DFT results

According to PBEsol ΔSCF on r2SCAN+rVV10 geometries, a Cl atom (bonded to Mo, and to Y of the surface; Cl-Mo 2.67 Å, Cl-surface Y 2.77 Å) of intact adsorbed MoO2Cl2 on clean bixbyite Y2O3(111) surface (surface coverage 0.52 nm⁻²) (remark: not checked against measurements; partly dissociated, with a bond stretched by over 18%; at best metastable, as a reacted form is lower) has a core-level Cl 2p3/2 binding-energy shift (relative to Cl bonded to Mo in gaseous MoO2Cl2) of -3.13 eV. According to HSE06 ΔSCF on r2SCAN+rVV10 geometries, a Cl atom (no bond to the surface; accepting 3 H bonds from O) of reacted SiMe3Cl (split into C3H9Si (on O) and Cl (with no bond to the surface)) on amorphous Ta2O5 surface at a coverage of 4.7 OH per nm² (surface coverage 0.79 nm⁻²) (remark: not checked against measurements; one small patch, and a learned potential made the glass; the surface is metastable, as it has a lower form; other products may be lower) has a core-level Cl 2p3/2 binding-energy shift (relative to Cl bonded to Si in gaseous SiMe3Cl) of -3.31 eV. At the HSE06 ΔSCF on r2SCAN+rVV10 geometries level, a Cl atom (bonded to 2 In of the surface) of reacted Cl2 (split into Cl (on O) and Cl (on In)) on clean bixbyite In2O3(111) surface (surface coverage 0.56 nm⁻²) (remark: not checked against measurements; other products may be lower) shows a core-level Cl 2p3/2 binding-energy shift (relative to Cl bonded to Cl in gaseous Cl2) of -4.39 eV. According to RPBE ΔSCF on r2SCAN+rVV10 geometries, a Cl atom (in Cl2OW; bonded to W, and to Rh of the surface) of reacted WOCl4 (split into Cl2OW (on Rh) and 2 × Cl (on Rh)) on clean Rh(111) surface (surface coverage 1.01 nm⁻²) (remark: not checked against measurements; other products may be lower) has a core-level Cl 2p3/2 binding-energy shift (relative to Cl bonded to W in gaseous WOCl4, after adding the adsorbate-free surface's work function) of -2.08 eV. At the HSE06 ΔSCF on r2SCAN+rVV10 geometries level, a Cl atom (bonded to Ti, and to Hf of the surface) of intact adsorbed TiCl4 on fluorinated (-111) face of monoclinic-phase HfO2 carrying 18.3 fluorine atoms per square nanometer (surface coverage 0.76 nm⁻²) (remark: not checked against measurements; the surface is metastable, as it has a lower form; partly dissociated, with a bond stretched by over 18%; a bond of the surface opens) shows a core-level Cl 2p3/2 binding-energy shift (relative to Cl bonded to Ti in gaseous TiCl4) of -0.61 eV. At the RPBE ΔSCF on r2SCAN+rVV10 geometries level, a Cl atom (bonded to Ta) of intact adsorbed TaCl5 on clean (110) surface of RuAl (surface coverage 1.00 nm⁻²) (remark: not checked against measurements; at best metastable, as a reacted form is lower; a charge-transfer final state, so the main line may lie higher) shows a core-level Cl 2p3/2 binding-energy shift (relative to Cl bonded to Ta in gaseous TaCl5, a mean over 5 such atoms, after adding the adsorbate-free surface's work function) of -3.57 eV. At the PBEsol ΔSCF on r2SCAN+rVV10 geometries level, a Cl atom (in AlCl2; bonded to Al; one of 2 alike) of the adsorbed product of the step AlCl3 → AlCl2* + Cl* on bare Ge(100), with buckled dimers (p(2×2)) (coverage 0.78 per nm²) (remark: not checked against measurements; the product may have lower forms) shows a core-level Cl 2p3/2 binding-energy shift (relative to Cl bonded to Al in gaseous AlCl3) of -3.28 eV. According to r2SCAN ΔSCF on r2SCAN+rVV10 geometries, a Cl atom (in ClCrO2; bonded to Cr) of the adsorbed product of the step O-H* + CrO2Cl2 → O-CrO2Cl* + HCl on (101) surface of α-cristobalite SiO2 with a single-silanol density of 4.9 nm⁻² (surface coverage 0.61 nm⁻²) (remark: not checked against measurements; the product may have lower forms; less sure, as electrons probably drifted into a level that the hole pulls down) has a core-level Cl 2p3/2 binding-energy shift (relative to Cl bonded to Cr in gaseous CrO2Cl2) of -0.66 eV and a final-state (screening) part of the Cl 2p3/2 shift (relative to Cl bonded to Cr in gaseous CrO2Cl2) of -0.77 eV.